Calculated properties

At the r²SCAN level, MgZrO₃ (magnesium zirconium trioxide) (R3̄) (remark: without LO-TO splitting) shows a highest Γ-point phonon frequency of 662 cm⁻¹.
At the r²SCAN, with HSE06's ε∞ level, Li₂MnSnSe₄ (I4̄) shows a maximum zone-center phonon frequency with LO-TO splitting of 361 cm⁻¹.
According to r²SCAN, SnBi₄Po₇ (P3̄m1) has an electron-phonon coupling strength calculated with r2SCAN at a hole concentration of 0.1 per atom of 0.69, an ω_log (r2SCAN, 0.1 holes/atom) of 5.8 meV, an anisotropic Tc at a doping of 0.1 holes per atom (r2SCAN) of 2.2 K and a r2SCAN-calculated critical temperature for superconductivity at a hole doping level of 0.1 per atom of 2.1 K.
At the Boltzmann equation in the hybrid HSE06 level, LiBO₂ (lithium metaborate) (I4̄2d) shows a proportion of lattice thermal conductivity due to interband phonon tunnelling at 300 K (Boltzmann transport, HSE06) of 1.35 %, a κL,max/κL,min at 300 K (HSE06, BTE) of 1.07, a smallest eigenvalue of κ_lat (HSE06, phonon BTE, T = 300 K) of 35.86 W/m·K, an average phonon linewidth as a percentage of frequency at 300 K from a BTE calculation at the HSE06 level of 0.75 % and an orientation-averaged phonon thermal conductivity at 300 K calculated with the HSE06 hybrid functional of 36.67 W/m·K.
At the HISS level, zinc-blende ZnS (F4̄3m) shows a calculated electronic band gap at the HISS level of 3.98 eV and a calculated smallest vertical gap relative to the band gap Eg, both from HISS of 0.00 eV. Measurements on it find a band gap of 3.68 eV (zinc blende, direct, bulk).
At the r²SCAN level, a Ba₂Zr₃S₈(4 2 1̄) slab (C2/m) shows a specific surface energy of 0.46 J/m^2.
At the r²SCAN level, Sc2CoIn (P4/mmm) shows a shear elastic modulus of 53 GPa and a Young's modulus of elasticity of 131 GPa.
At the r²SCAN level, Ba₂Pd (Pnma) shows a heat of formation of -0.37 eV per atom.
At the r²SCAN level, NdNiRuGe₂ (P4/nmm) shows a r2SCAN superconducting coherence length in the clean limit of 543 nm, a defect-free London length λL with the r2SCAN functional of 58 nm, a λ⟨ω²⟩ (r2SCAN) of 135 meV² and a logarithmic average phonon frequency ω_log in r2SCAN of 14.0 meV.
At the r²SCANh level, BaMo₃O₁₀ (barium trimolybdate) (P2₁/c) shows a calculated band-gap energy of 3.60 eV.
According to r²SCAN+rVV10, Sr2Pt2Cd (Immm) has a bulk modulus of 73 GPa.
At the r²SCAN+U with independent particles and r²SCAN+U's gap, at long wavelengths level, Cu₂NiSiO₅ (C2/m) shows a long-wavelength birefringence in the independent-particle approximation of 0.089 and a static refractive index in the independent-particle approximation of 2.01.
According to the Bethe-Salpeter equation for an X-ray absorption spectrum (on r²SCAN's bands), HgBeS₂ (I4̄2d) has a X-ray absorption cross section at the first maximum of the sulfur K edge from the Bethe–Salpeter equation of 0.23 Mb.
At the r²SCAN+rVV10 level, Zn₃BeTe₄ (I4̄2m) shows a heat of formation of -0.51 eV per atom.
According to HSE06, Cs₂Mg₃Te₄ (Ibam) (remark: with a line 95% as strong at 222 cm⁻¹) has a HSE06 frequency of the strongest IR mode of 215 cm⁻¹.
At the r²SCAN0 level, MgGaF₅ (P1̄) shows a heat of formation of -3.35 eV per atom.